{"compound": "zinc(II) selenide", "system": "Se vacancy (VSe)", "method": "r2SCAN with HSE06 band edges", "remark": "further charges may be stable", "transition level above valence band (+2/0) [eV]": 1.36, "transition level below conduction band (+2/0) [eV]": 1.06, "transition level above valence band (0/-2) [eV]": 2.28, "transition level below conduction band (0/-2) [eV]": 0.13}
{"compound": "cubic Zn₄Te₃Se", "space_group": "P-43m", "system": "Se-on-Zn antisite (SeZn), in the growth that favours it most", "method": "r2SCAN+rVV10 with HSE06 band edges", "formation energy with Fermi level in mid gap [eV]": 2.12}
{"compound": "monoclinic ZrSnF₆", "space_group": "P2/c", "system": "Sn interstitial (Snᵢ)", "method": "r2SCAN+rVV10 with HSE06 band edges", "remark": "further charges may be stable", "zero phonon line (hole capture at charge 0) [eV]": 2.86, "relaxation energy (hole capture at charge 0) [eV]": 1.23, "mean phonon energy (hole capture at charge 0) [meV]": 31, "classical barrier to nonradiative capture (hole capture at charge 0) [eV]": 0.54, "emission peak if radiative (hole capture at charge 0) [eV]": 1.64, "emission width at 300 K (hole capture at charge 0) [eV]": 0.63}
{"compound": "struvite (NH₄MgPO₄·6H₂O)", "system": "Li-for-Mg substitution (LiMg)", "method": "r2SCAN+rVV10 with HSE06 band edges", "remark": "further charges may be stable", "zero phonon line (electron capture at charge 0) [eV]": 4.43, "relaxation energy (electron capture at charge 0) [eV]": 2.42, "mean phonon energy (electron capture at charge 0) [meV]": 151, "lower bound on the Huang Rhys factor (electron capture at charge 0)": 16.0, "classical barrier to nonradiative capture (electron capture at charge 0) [eV]": 0.41, "emission peak if radiative (electron capture at charge 0) [eV]": 2.00}
{"compound": "Cs2NaErCl6", "space_group": "Fm-3m", "system": "interstitial H", "method": "HSE06 hybrid DFT", "remark": "4f levels left out", "transition level above valence band (+1/-1) [eV]": 3.82, "transition level below conduction band (+1/-1) [eV]": 2.90}
{"compound": "monoclinic Ba₂V₂Te₂O₁₁", "space_group": "P2₁/m", "system": "(100) surface, terminated by 2 O, with 2 Ba beneath", "method": "r2SCAN meta-GGA", "filled surface states above valence top [eV]": 0.10, "tensile surface stress averaged over directions [N/m]": -0.3}
{"compound": "BaCaO2", "space_group": "Pnma", "system": "La on Ca's site, in the growth that favours it most", "method": "r2SCAN with HSE06 band edges", "remark": "further charges may be stable", "formation energy with Fermi level at valence band top (charge +1) [eV]": -3.24}
{"compound": "monoclinic HfO2", "space_group": "P21/c", "system": "Si on Hf's site next to a vacancy of Hf", "method": "r2SCAN meta-GGA", "remark": "the host may rearrange around Si_Hf–v_Hf(0); Si_Hf–v_Hf can rearrange into a lower defect", "transition level above valence band (0/-3) [eV]": 0.85}
{"compound": "tetragonal PrCo₂B₂C", "space_group": "I4/mmm", "system": "(101) surface, terminated by a half layer of Pr, with Co beneath", "method": "r2SCAN meta-GGA", "remark": "4f moments left out", "moment within spheres of topmost atoms (Co) [μB]": 1.44}
{"compound": "SbSiTe3", "space_group": "R-3", "system": "As on Te's site, in the growth that favours it most", "method": "r2SCAN+rVV10 with HSE06 band edges", "formation energy with Fermi level at valence band top (charge 0) [eV]": 0.48, "formation energy with Fermi level at valence band top (charge -1) [eV]": 0.49}
{"compound": "orthorhombic ScHf₂NiIr₂Al₃", "space_group": "Amm2", "system": "(011) surface, terminated by a half layer of Al, with HfNiAl, Al and Ir beneath and, on the other side, terminated by a half layer of Al, with Ir beneath", "method": "r2SCAN meta-GGA", "mean surface energy [J/m²]": 2.11, "mean tensile surface stress averaged over directions [N/m]": 1.1}
{"compound": "hexagonal DyNiP", "space_group": "P6₃/mmc", "system": "(0001) surface, terminated by a half layer of Dy, with Ni beneath", "method": "r2SCAN meta-GGA", "tensile surface stress averaged over directions [N/m]": -0.1}
{"compound": "Ag2ZnSnS4", "space_group": "I-4", "system": "Sn on Zn's site", "method": "HSE06 hybrid DFT", "remark": "further charges may be stable", "transition level above valence band (+2/+1) [eV]": 0.99, "transition level below conduction band (+2/+1) [eV]": 0.64, "transition level above valence band (+1/0) [eV]": 1.06, "transition level below conduction band (+1/0) [eV]": 0.58}
{"compound": "tetragonal La₂MgO₄", "space_group": "I4/mmm", "system": "(103) surface, terminated by a half layer of O, with O and La beneath, from the bulk band edges", "method": "HSE06 hybrid DFT", "ionization potential [eV]": 6.37}
{"compound": "orthorhombic Co₂Mn₃O₈", "space_group": "Pmn2₁", "system": "(100) surface, terminated by Mn (out of MnO), with O (out of MnO) and O beneath", "method": "r2SCAN+U", "empty surface states below conduction bottom [eV]": 0.49, "tensile surface stress averaged over directions [N/m]": 0.1}
{"compound": "monoclinic Mg₂ZnS₃", "space_group": "Cc", "system": "Fe-for-Mg substitution (FeMg), site 4a at 0 0.08 0", "method": "HSE06 hybrid DFT", "transition level above valence band (+1/0) [eV]": 1.08, "transition level below conduction band (+1/0) [eV]": 3.01, "transition level above valence band (0/-1) [eV]": 3.92, "transition level below conduction band (0/-1) [eV]": 0.18}
{"compound": "tetragonal Mg₂TeS", "space_group": "I-42d", "system": "(001) surface, terminated by a half layer of Mg, with TeS beneath", "method": "r2SCAN+rVV10", "filled surface states above valence top [eV]": 0.24, "empty surface states below conduction bottom [eV]": 0.18, "tensile surface stress averaged over directions [N/m]": -0.3}
{"compound": "cristobalite-type boron arsenate", "space_group": "I-4", "system": "As-on-B antisite (AsB)", "method": "r2SCAN with HSE06 band edges", "remark": "further charges may be stable", "unpaired electrons (charge +2)": 0.00, "unpaired electrons (charge +1)": 1, "unpaired electrons (charge 0)": 0.00}
{"compound": "L12 lanthanum tristannide", "system": "(110) surface, LaSn-terminated, with 2 Sn beneath and, on the other side, terminated by 2 Sn, with LaSn beneath", "method": "r2SCAN meta-GGA", "mean surface energy [J/m²]": 0.64, "mean tensile surface stress averaged over directions [N/m]": 0.6}
{"compound": "triclinic niobium disulphide", "space_group": "P1", "system": "layer: kind 3 of 3", "method": "HSE06 hybrid DFT", "calculated layer band gap [eV]": 0.69}
{"compound": "hexagonal GdRh₃B₂", "space_group": "P6/mmm", "system": "(11-21) surface, GdRh₂B₂-terminated, with Rh beneath and, on the other side, Rh-terminated, with GdRh₂B₂ beneath", "method": "r2SCAN meta-GGA", "mean surface energy [J/m²]": 1.89, "mean tensile surface stress averaged over directions [N/m]": 2.4}
{"compound": "KSi2P3", "space_group": "C2/c", "system": "interstitial H, in the growth that favours it most", "method": "r2SCAN with HSE06 band edges", "formation energy with Fermi level in mid gap [eV]": 0.59}
{"compound": "CaY2ZrO6", "space_group": "R3", "system": "Zr vacancy", "method": "r2SCAN with HSE06 band edges", "transition level above valence band (+4/+3) [eV]": 0.41, "transition level below conduction band (+4/+3) [eV]": 5.82, "transition level above valence band (+3/+2) [eV]": 1.19, "transition level below conduction band (+3/+2) [eV]": 5.04, "transition level above valence band (0/-1) [eV]": 1.56, "transition level below conduction band (0/-1) [eV]": 4.67}
{"compound": "Sr3MgPtO6", "space_group": "R-3c", "system": "(01-12) surface, ending in half a plane of SrMg over O, from the bulk band edges", "method": "r2SCAN meta-GGA", "ionization potential [eV]": 2.62}
{"compound": "monoclinic HZO", "space_group": "Pc", "system": "vacancy–Mg complex (VO–MgHf), an ordered alloy", "method": "HSE06 hybrid DFT", "remark": "the host may rearrange around Mg_Hf–v_O(+2); a lower state of Mg_Hf–v_O(+2) may be missing; the host may rearrange around Mg_Hf(0)", "binding energy (positive if they attract) (Mg_Hf(0) + v_O(+2) → Mg_Hf–v_O(+2)) [eV]": 1.43}
{"compound": "Mo0.75Ge0.25O2", "space_group": "P42/mnm", "system": "random alloy", "method": "r2SCAN+U", "mean nearest neighbour distances (Mo–O) [Å]": 2.03, "mean nearest neighbour distances (Ge–O) [Å]": 1.93}
{"compound": "zinc(II) oxide", "system": "vacancy–Mg complex (VZn–MgZn)", "method": "HSE06 hybrid DFT", "binding energy (positive if they attract) (Mg_Zn(0) + v_Zn(+1) → Mg_Zn–v_Zn(+1)) [eV]": -0.01, "binding energy (positive if they attract) (Mg_Zn(0) + v_Zn(0) → Mg_Zn–v_Zn(0)) [eV]": -0.01, "binding energy (positive if they attract) (Mg_Zn(0) + v_Zn(-1) → Mg_Zn–v_Zn(-1)) [eV]": -0.01, "binding energy (positive if they attract) (Mg_Zn(0) + v_Zn(-2) → Mg_Zn–v_Zn(-2)) [eV]": 0.00}
{"compound": "triclinic CsPO₂S", "space_group": "P-1", "system": "(010) surface, S-terminated, with Cs beneath, from the bulk band edges", "method": "HSE06 hybrid DFT", "electron affinity [eV]": 0.58}
{"compound": "orthorhombic Sr₃WN₄", "space_group": "Pmn2₁", "system": "W-on-Sr antisite (WSr), site 4b at 0.24 0.33 0.5", "method": "HSE06 hybrid DFT", "remark": "further charges may be stable", "transition level above valence band (+4/+3) [eV]": 1.16, "transition level below conduction band (+4/+3) [eV]": 1.97, "transition level above valence band (+3/+2) [eV]": 1.28, "transition level below conduction band (+3/+2) [eV]": 1.85, "transition level above valence band (+2/+1) [eV]": 2.22, "transition level below conduction band (+2/+1) [eV]": 0.91}
{"compound": "LiCa2C3H", "space_group": "P4/mbm", "system": "Li vacancy", "method": "r2SCAN with HSE06 band edges", "transition level above valence band (0/-1) [eV]": 0.01, "transition level below conduction band (0/-1) [eV]": 1.99}
{"compound": "orthorhombic CaMgSnO₄", "space_group": "Imma", "system": "(001) surface, Sn₂O₄-terminated, with Ca beneath, from the bulk band edges", "method": "HSE06 hybrid DFT", "ionization potential [eV]": 7.27}
{"compound": "2H-molybdenum(IV) sulfide", "system": "interstitial N (Nᵢ), in the growth that favours it most", "method": "r2SCAN+rVV10 with HSE06 band edges", "formation energy with Fermi level at valence band top (charge +1) [eV]": 3.60, "formation energy with Fermi level at valence band top (charge 0) [eV]": 3.50, "formation energy with Fermi level at valence band top (charge -1) [eV]": 4.17}